First-principles data

A slab model of the (111) surface of copper (thickness ≈ 10 Å, Pd substituted for the outermost Cu) was studied in DFT-r2SCAN, where its density of states within about 0.2 eV of the Fermi energy equals 0.379 states/eV per atom.